First-principles data

The (11-20) surface of molybdenum hemicarbide (R-3m, no. 166) (5.9 Å slab) was studied in r2SCAN+SOC, where its electronic density of states near the Fermi level (within about 0.2 eV) equals 0.795 states/eV per atom.

Within HSE06, the (100) surface of Ti2Pt (I4/mmm) (6.3 Å film) is found to have an electronic density of states near the Fermi level (within about 0.2 eV) of 0.579 states/eV per atom.

The (101) surface of Y3AgZn2 (P4/mmm, no. 123) (6.7 Å slab) was studied in HSE06, where its electronic density of states near the Fermi level (within about 0.2 eV) equals 0.837 states/eV per atom.

Within v2-sregTM, the (001) surface of Sc2SbSe (Pmmn, no. 59) (20.7 Å slab) is found to have an electronic density of states near the Fermi level (within about 0.2 eV) of 0.519 states/eV per atom.

Within PBEsol, the (100) surface of ZrV2B2 (I4/mmm, no. 139) (5.1 Å slab) is found to have an electronic density of states near the Fermi level (within about 0.2 eV) of 0.842 states/eV per atom, a degree of spin polarisation around EF of -7.65 % and a largest local magnetic moment (spin contribution) of 0.453 μ_B.

Within PBEsol, the (110) surface of Sc2RuNi (P4/mmm) (9.0 Å film) is found to have an electronic density of states near the Fermi level (within about 0.2 eV) of 0.768 states/eV per atom.

A free-standing 2D crystal of ScHfTe4 (P2/m, no. 10) (2-layer stack) was studied in r2SCAN, where its electronic density of states near the Fermi level (within about 0.2 eV) equals 0.392 states/eV per atom.

Within r2SCAN, the (001) surface of Ti4W (P21/m) (6.9 Å film) is found to have an electronic density of states near the Fermi level (within about 0.2 eV) of 1.332 states/eV per atom.

Within PBEsol, the (10-10) surface of NiCu2Zn3 (P-3m1, no. 164) (7.1 Å slab) is found to have an electronic density of states near the Fermi level (within about 0.2 eV) of 0.433 states/eV per atom.

A sheet of Nb3Br8 (P-3m1) (1 layer) was studied in r2SCAN+D3(BJ), where its electronic density of states near the Fermi level (within about 0.2 eV) equals 0.507 states/eV per atom.

The (010) surface of LaNiGe2 (Pnma, no. 62) (10.5 Å slab) was studied in r2SCAN, where its electronic density of states near the Fermi level (within about 0.2 eV) equals 0.538 states/eV per atom.

Within r2SCAN+rVV10, the (100) surface of NiCu3 (I4/mmm, no. 139) (5.3 Å slab) is found to have an electronic density of states near the Fermi level (within about 0.2 eV) of 0.619 states/eV per atom.